{"formula": "chlorinated m-HfO2(-111) with 9.2 Cl/nm²", "case": "reaction Hf(NMe2)3* + Cl* + HNMe2(g) → Hf(NMe2)4* + HCl(g) at a top Hf atom (originally bonded to 4 O and 3 Cl), cell area 1.31 nm²", "xc": "r2SCAN+rVV10", "remark": "not checked against measurements; a state may be metastable; includes the strain of a crowded layer; may include a rearrangement of the surface", "reaction energy ΔE for taking up the ligand [eV]": 1.75}
{"formula": "HfF4 in amorphous form", "case": "reaction HfH2* + F* + H2(g) → HfH3* + HF(g) at a top Hf atom (originally bonded to 6 F), cell area 1.39 nm²", "xc": "rev-vdW-DF2//r2SCAN+rVV10", "remark": "not checked against measurements; includes a rearrangement of the surface; one site of one small amorphous model", "reaction energy ΔE for taking up the ligand [eV]": 1.86}
{"formula": "F-terminated m-HfO2(-111) (18.3 F nm⁻²)", "case": "reaction Hf(OCH3)* + F* + Si(CH3)3(OCH3)(g) → Hf(OCH3)2* + SiF(CH3)3(g) at a top Hf atom (originally bonded to already come out onto the surface, 6.3 Å from its site, and has 6 F), rebuilt surface, 1.31 nm² simulation cell", "xc": "rev-vdW-DF2//r2SCAN+rVV10", "remark": "not checked against measurements; includes a rearrangement of the surface; the surface has many rebuilt forms, and lower ones may exist; the surface is metastable, as it has a lower form", "reaction energy ΔE for taking up the ligand [eV]": -0.30}
{"formula": "GaF3(01-12) with one added GaF3 unit", "case": "reaction GaCl* + F* + HCl(g) → GaCl2* + HF(g) at the added Ga atom (originally bonded to 6 F), cell area 2.01 nm²", "xc": "RPBE//r2SCAN+rVV10", "remark": "not checked against measurements", "reaction energy ΔE for taking up the ligand [eV]": -0.07}